Computed values

r2SCAN run on SrPtAs in I41md, #109, (100) surface plane, 12.8 Å thick finished: average nearest-neighbor distance ⟨dNN⟩ = 2.686 Å, vertical distance between the film's topmost and bottommost nuclei = 11.70 Å, closest atom–atom distance = 2.400 Å
r2SCAN run on iridium tetrafluoride in Fdd2, #43 finished: maximum local spin moment = 0.533 Bohr magnetons